DFT results

At the DFT-r2SCAN level, Au₂RbAs (Cmcm) (on the lattice of CsAu2As) shows a mean distance to the nearest neighbour of 2.757 Å and a mean distance from the Rb site to its 16 nearest neighbours of 4.057 Å.
According to r²SCAN+D3(BJ), SnSeTe (P1) (on the lattice of GeSeTe) has a mean distance to the nearest neighbour of 2.597 Å and a mean distance from the Sn site to its 4 nearest neighbours of 2.642 Å.
According to DFT-PBEsol, RhIrFe₂Al₄ (P4/mmm) (on the lattice of Ti4Fe2IrRh) has a mean distance to the nearest neighbour of 2.604 Å and a mean distance from the Al site to its 8 nearest neighbours of 2.605 Å.
At the DFT-r2SCAN level, Zn₅Cu₄ (I4/mmm) (+2% biaxial strain in the (001) plane, other dimensions held) shows a mean distance to the nearest neighbour of 2.581 Å, a shortest distance from Zn to its first shell of neighbours of 2.577 Å and a longest distance from Zn to its first shell of neighbours of 2.883 Å.
At the DFT-PBEsol level, praseodymium(III) oxide (Pr₂O₃) (P3̄m1) (-3.6% biaxial strain in the (11-20) plane, other dimensions held) shows a mean distance to the nearest neighbour of 2.284 Å, a shortest distance from O to its first shell of neighbours of 2.235 Å and a longest distance from O to its first shell of neighbours of 2.555 Å.
According to DFT-PBEsol, Na2FeBr4 (Cmmm) (spins up-up-down) has a mean distance to the nearest neighbour of 2.699 Å.
According to DFT-r2SCAN, Sn₂Ca₃O₇ (I4/mmm) (on the lattice of Ca3V2O7) has a mean distance to the nearest neighbour of 2.003 Å and a mean distance from the Sn site to its 6 nearest neighbours of 1.912 Å.
According to DFT-PBEsol, Cu₃Mn₃Se₈ (R3̄m) (spins up-up-down) has a mean distance to the nearest neighbour of 2.374 Å.
At the DFT-r2SCAN level, GaAg₃Sr (I4mm) (on the lattice of SrZn3Ga) shows a mean distance to the nearest neighbour of 2.637 Å and a mean distance from the Ag site to its first shell of neighbours of 2.622 Å.
At the DFT-r2SCAN level, ZnZrMg (P4/nmm) (+4.5% shear strain between [100] and [001]) shows a mean distance to the nearest neighbour of 2.819 Å, a shortest distance from Mg to its first shell of neighbours of 2.773 Å and a longest distance from Mg to its first shell of neighbours of 3.239 Å.
According to DFT-r2SCAN, PbGaMo₄C₂ (P6̄m2) (on the lattice of Mo4GaGeC2) has a mean distance to the nearest neighbour of 2.260 Å and a mean distance from the Pb site to its 6 nearest neighbours of 2.909 Å.
At the DFT-r2SCAN level, Ru₃Ti₂Zr₂N₇ (R3m) (-1.5% biaxial strain in the (0001) plane, other dimensions held) shows a mean distance to the nearest neighbour of 2.106 Å, a shortest distance from Ti to its first shell of neighbours of 2.018 Å and a longest distance from Ti to its first shell of neighbours of 2.252 Å.
According to DFT-r2SCAN, In₂CdCs₄Cl₁₂ (R3̄m) (on the lattice of Cs4CdBi2Cl12) has a mean distance to the nearest neighbour of 2.811 Å and a mean distance from the In site to its 6 nearest neighbours of 2.576 Å.
According to DFT-r2SCAN, an atomically thin sheet of ZrSSe has a mean distance to the nearest neighbour of 2.630 Å, a height between the outermost atoms of 3.231 Å, a lattice constant a of 3.643 Å and a mean distance from the Zr site to its 6 nearest neighbours of 2.654 Å.
According to DFT-PBEsol, ordered Hf₀.₅Zr₀.₅IrCoIn (P4̄m2) (-2.4% biaxial strain in the (001) plane, other dimensions held) has a mean distance to the nearest neighbour of 2.698 Å, a shortest distance from In to its first shell of neighbours of 2.694 Å and a longest distance from In to its first shell of neighbours of 2.712 Å.
According to DFT-r2SCAN, SnTi₃ (Pm3̄m) (+3.38% shear strain between [110] and [001]) has a mean distance to the nearest neighbour of 2.903 Å, a shortest distance from Ti to its first shell of neighbours of 2.903 Å and a longest distance from Ti to its first shell of neighbours of 2.973 Å.
According to DFT-r2SCAN, PbPd₇Sb₂ (Fmmm) (on the lattice of Pd7PbAs2) has a mean distance to the nearest neighbour of 2.615 Å and a mean distance from the Sb site to its 8 nearest neighbours of 2.577 Å.
At the DFT-PBEsol level, neptunium tetrabromide (NpBr₄) (I4₁/amd) (+2.25% biaxial strain in the (100) plane, other dimensions held) shows a mean distance to the nearest neighbour of 2.785 Å, a shortest distance from Np to its first shell of neighbours of 2.770 Å and a longest distance from Np to its first shell of neighbours of 3.047 Å.
At the DFT-r2SCAN level, Y4GeSe3 (P2/c) (on the lattice of Sc4GeSe3) shows a mean distance to the nearest neighbour of 2.714 Å and a mean distance from the Y site to its 6 nearest neighbours of 2.747 Å.
According to DFT-r2SCAN, CuAgCs₂Br₆ (I4/mmm) (+3% biaxial strain in the (001) plane, other dimensions held) has a mean distance to the nearest neighbour of 2.724 Å, a shortest distance from Cs to its first shell of neighbours of 3.879 Å and a longest distance from Cs to its first shell of neighbours of 3.960 Å.
According to DFT-r2SCAN, BaAu4Sb2 (R-3m) (on the lattice of SrAu4Sb2) has a mean distance to the nearest neighbour of 2.835 Å and a mean distance from the Ba site to its 14 nearest neighbours of 3.562 Å.
At the HSE06+D3 level, zirconium triselenide (ZrSe₃) (P2₁/m) (+0.75% shear strain between [010] and [100]) shows a mean distance to the nearest neighbour of 2.529 Å, a shortest distance from Zr to its first shell of neighbours of 2.723 Å and a longest distance from Zr to its first shell of neighbours of 2.871 Å.
At the r²SCAN+D3(BJ) level, NiS2 (P63mc) (-3.6% uniaxial strain along [11-20], other dimensions held) shows a mean distance to the nearest neighbour of 2.222 Å, a shortest distance from S to its first shell of neighbours of 2.221 Å and a longest distance from S to its first shell of neighbours of 2.241 Å.
At the DFT-HSE06 level, AlNaS₂ (I4̄2d) (on the lattice of AgAlS2) shows a mean distance to the nearest neighbour of 2.324 Å and a mean distance from the Na site to its 4 nearest neighbours of 2.621 Å.
According to DFT-HSE06, pyrite-type SiN₂ (+2.4% biaxial strain in the (001) plane, other dimensions held) has a mean distance to the nearest neighbour of 1.608 Å, a shortest distance from N to its first shell of neighbours of 1.468 Å and a longest distance from N to its first shell of neighbours of 1.468 Å.
According to DFT-r2SCAN, Sn₃In₂Cu₃ (R3̄m) (on the lattice of Ag3In2Sn3) (remark: doubtful: the k-mesh, or the interpolation on it, may be too coarse) has a mean distance to the nearest neighbour of 2.987 Å.
At the DFT-r2SCAN level, ordered YP₀.₂As₀.₈ (Immm) (+2.4% biaxial strain in the (001) plane, other dimensions held) shows a mean distance to the nearest neighbour of 2.924 Å, a shortest distance from P to its first shell of neighbours of 2.896 Å and a longest distance from P to its first shell of neighbours of 2.968 Å.
According to DFT-PBEsol, FeBaO₂H (P4/mmm) (spins up-up-down) has a mean distance to the nearest neighbour of 2.085 Å.
According to DFT-PBEsol, CrMgF₅ (C2/c) (spins up-down-up-down) has a mean distance to the nearest neighbour of 1.895 Å.
At the DFT-HSE06 level, AlCsS₂ (C2/c) (on the lattice of CsAlSe2) shows a mean distance to the nearest neighbour of 2.677 Å and a mean distance from the S site to its 2 nearest neighbours of 2.275 Å.
At the DFT-r2SCAN level, Ga₂AgLaMg (I4̄m2) (on the lattice of MgLaAgSi2) shows a mean distance to the nearest neighbour of 2.677 Å and a mean distance from the Ga site to its 5 nearest neighbours of 2.599 Å.
At the DFT-r2SCAN level, platinum disulfide (PtS₂) (Pnnm) (on the lattice of NiS2) shows a mean distance to the nearest neighbour of 2.097 Å and a mean distance from the Pt site to its 6 nearest neighbours of 2.364 Å.